| Crystal | System | Theory | Remark | Result |
|---|---|---|---|---|
| amorphous HfO<sub>2</sub> surface with an OH density of 6.7 nm⁻² | reaction [CH3S]* + HfCl4 → Cl* + [CH3S]HfCl3 at a full inhibitor layer of methanethiol (bound by MeSH + OH* → CH3S* + H2O; 3.3 per nm²), less one molecule per cell,, 1.19 nm² periodic slab, gas held at 10 Pa | transition-state theory on HSE06-D3(BJ)//r2SCAN+rVV10 | not checked against measurements; in the adsorbed product the ligand only bridges to the surface; one patch of a glass that a learned potential made; with estimated vibrations | E<sub>A</sub> (Arrhenius) for volatile product desorption at 250 °C 1.82 eV; log10 of the rate coefficient for desorption of the gaseous product in s⁻¹ at 250 °C 1.6 |
| pristine Mo(110) | reaction MoCl5 → MoCl4* + Cl* at a full inhibitor layer of pinacolborane (bound by HBpin → BC6H12O2* + ½ H2; 2.6 per nm²), less one molecule per cell,, 1.54 nm² periodic slab, gas held at 10 Pa | transition-state theory on optB88-vdW//r2SCAN+rVV10 | not checked against measurements; an upper limit; with estimated vibrations | lg of the reactive collision probability at the surface at 400 °C 0.0 |
| amorphous SiO<sub>2</sub> surface with an OH density of 4.1 nm⁻² | reaction O-H* + Mo(NMe2)4 → O-Mo(NMe2)3* + HNMe2 (Mo(NMe2)4 = tetrakis(dimethylamido)molybdenum) at a full inhibitor layer of bis(dimethylamino)dimethylsilane (bound by SiMe2(NMe2)2 + H* → SiC4H12N* + C2H7N; 2.1 per nm²), less one molecule per cell,, slab cell with a surface area of 1.45 nm² | HSE06-D3(BJ)//r2SCAN+rVV10 | not checked against measurements; one patch of a glass that a learned potential made; the reference layer relaxed to a lower form; the slab has a lower form | ΔE‡ relative to the separated reactants -0.26 eV; activation energy E<sub>a</sub> referenced to the adsorbed state 0.58 eV; reaction energy to the adsorbed products, relative to the separated reactants -1.09 eV; net reaction energy with reactants and products at infinite separation -0.73 eV |
| wurtzite-structure (B4) CoO(0001) with 5.7 bridging OH per nm², standing in for the native oxide of cobalt | reaction O-H* + HfCp2Me2 → O-Hf(C5H5)2Me* + CH4 (HfCp2Me2 = bis(cyclopentadienyl)dimethylhafnium), slab cell with a surface area of 1.40 nm² | r2SCAN+rVV10 | this method missed its lab check on barriers; an approximate top, which may be no true saddle; the saddle covers only part of the step | activation energy E<sub>a</sub> referenced to the adsorbed state 0.47 eV; ΔE‡ relative to the separated reactants -0.39 eV |
| pristine Ru(0001) | reaction TiI4 → TiI3* + I* at a full inhibitor layer of aniline (bound by aniline → C6H6N* + ½ H2; 1.9 per nm²), 1.57 nm² periodic slab, gas held at 10 Pa | transition-state theory on rev-vdW-DF2//r2SCAN+rVV10 | not checked against measurements; from a constrained structure, not a true saddle; other bonds change too; the inhibitors move aside, over an unknown barrier; with estimated vibrations | log10 of the reverse rate constant in s⁻¹ at 400 °C 12.2; lg of the reactive collision probability at the surface at 400 °C 0.0 |
| amorphous Ta2O5 with 4.7 OH per nm² | reaction O-H* + MoCp2H2 → O-MoH2(C5H5)* + CpH (MoCp2H2 = bis(cyclopentadienyl)dihydridomolybdenum), 1.27 nm² cell | HSE06-D3(BJ)//r2SCAN+rVV10 | r2SCAN+rVV10 missed its lab check on barriers; one patch of a glass that a learned potential made; the slab has a lower form | activation energy E<sub>a</sub> referenced to the adsorbed state 2.51 eV; ΔE‡ relative to the separated reactants 0.91 eV |
| bare W(110) | reaction Hf(NMe2)4 → C8H23HfN4* + H* (by C-H scission; Hf(NMe2)4 = tetrakis(dimethylamido)hafnium) at a full inhibitor layer of dichlorodimethylsilane (bound by SiMe2Cl2 → SiC2H6* + 2 Cl*; 2.0 per nm²), 1.48 nm² cell, gas at 10 Pa | transition-state theory on optB88-vdW//r2SCAN+rVV10 | not checked against measurements; the inhibitors move aside, over an unknown barrier; with estimated vibrations | Arrhenius E<sub>a</sub> of the reaction from the adsorbed state at 250 °C 0.38 eV; log10 k<sub>fwd</sub> (k<sub>fwd</sub> in s⁻¹, adsorbed reactant) at 250 °C 4.8; log10 of the reverse rate constant in s⁻¹ at 250 °C 7.9; lg of the reactive collision probability at the surface at 250 °C -6.5 |
| a-MoO<sub>3</sub> with 4.1 OH/nm² (Mo native oxide model) | H2O adsorbed on a full inhibitor layer of pyridine (bound by pyridine → C5H4N* + H*; 2.0 per nm²), slab cell with a surface area of 1.46 nm² | r2SCAN+rVV10 | this method missed its lab check on layers' densities and losses; a structure isn't fully relaxed; its electronic state is in doubt; one patch of a glass that a learned potential made | molecular adsorption energy, E(surface + molecule) − E(surface) − E(molecule) -0.47 eV |
| clean TiN(100) surface | Mo(CO)6 adsorbed on a full inhibitor layer of 1,3-dimethylimidazol-2-ylidene (bound by IMe → C5H7N2* + ½ H2; 3.4 per nm²), slab cell with a surface area of 1.78 nm² | rev-vdW-DF2//r2SCAN+rVV10 | not checked against measurements; its electronic state is in doubt; the adsorbed precursor is ionized, so this holds only at about one per cell | molecular adsorption energy, E(surface + molecule) − E(surface) − E(molecule) -0.72 eV |
| hydrogen-passivated Si<sub>0.5</sub>Ge<sub>0.5</sub>(100)-(2×1) surface with a single H on every dimer atom | reaction Si-H* + MoOCl4 → Si-Cl* + MoHOCl3, slab cell with a surface area of 1.22 nm² | rev-vdW-DF2//r2SCAN+rVV10 | r2SCAN+rVV10 missed its lab check on barriers; a higher saddle may lie on the way; a lower path may exist; an electron probably moves on adsorption; one random arrangement of the alloy | activation energy E<sub>a</sub> referenced to the adsorbed state 0.87 eV |
| bare Cu(111) | reaction Ru(dmpd)2 → C14H21Ru* + H* (by C-H scission; Ru(dmpd)2 = bis(2,4-dimethylpentadienyl)ruthenium), 1.48 nm² cell, gas at 10 Pa | transition-state theory on rev-vdW-DF2//r2SCAN+rVV10 | this method missed its lab check on sticking probabilities | Arrhenius E<sub>a</sub> of the reaction from the adsorbed state at 250 °C 1.12 eV; log10 k<sub>fwd</sub> (k<sub>fwd</sub> in s⁻¹, adsorbed reactant) at 250 °C 1.8; log10 of the reverse rate constant in s⁻¹ at 250 °C 7.9; lg of the reactive collision probability at the surface at 250 °C -7.8 |
| amorphous WO3 with 4.1 OH per nm² (a model of tungsten's native oxide) | H2 adsorbed on a full inhibitor layer of butylphosphonic acid (bound by BuPO3H2 + OH* → PC4H10O3* + H2O; 1.4 per nm²), 1.46 nm² cell | transition-state theory on ωB97M-V//r2SCAN+rVV10 | r2SCAN+rVV10 missed its lab check on layers' densities and losses; one patch of a glass that a learned potential made | lg(k<sub>des</sub>/s⁻¹), molecular desorption, T = 450 °C 13.1 |
| disordered RuO<sub>2</sub> layer on Ru(0001), with 3.8 OH per nm² (a model of ruthenium's native oxide) | tetrakis(dimethylamido)hafnium adsorbed on a full inhibitor layer of aniline (bound by aniline + OH* → C6H6N* + H2O; 3.8 per nm²), slab cell with a surface area of 1.57 nm² | rev-vdW-DF2//r2SCAN+rVV10 | not checked against measurements; its electronic state is in doubt; one patch of a glass that a learned potential made | molecular adsorption energy, E(surface + molecule) − E(surface) − E(molecule) -0.58 eV |
| bare noncrystalline Al<sub>2</sub>O<sub>3</sub> | HfCl4 adsorbed on a full inhibitor layer of aniline (bound by aniline → C6H6N* + H*; 2.7 per nm²), slab cell with a surface area of 1.11 nm² | optB88-vdW//r2SCAN+rVV10 | not checked against measurements; one patch of a glass that a learned potential made | molecular adsorption energy, E(surface + molecule) − E(surface) − E(molecule) -1.36 eV |
| bare C54-TiSi2(001) | H2O adsorbed on a full inhibitor layer of pyridine (bound by pyridine → C5H4N* + H*; 3.8 per nm²), 1.57 nm² cell | RPBE//r2SCAN+rVV10 | r2SCAN+rVV10 missed its lab check on layers' densities and losses; the slab has a lower form | molecular adsorption energy, E(surface + molecule) − E(surface) − E(molecule) 0.17 eV |
| hydroxylated monoclinic ZrO2(-111), with 4.5 bridging OH per nm² | reaction MoO2(acac)2 → MoO2(acac)* + acac* (MoO2(acac)2 = bis(acetylacetonato)dioxomolybdenum), 1.33 nm² cell | rev-vdW-DF2//r2SCAN+rVV10 | not checked against measurements; other bonds change too | ΔE, separated reactants → adsorbed products, annealed surface -2.64 eV |